* Cu1 Ga1 Ge1 [#216], (110) face, 6.1 Å thin film: HISS+SOC (remark: doubtful: it includes the strain energy of another functional's geometry) surface formation energy 0.90 J/m2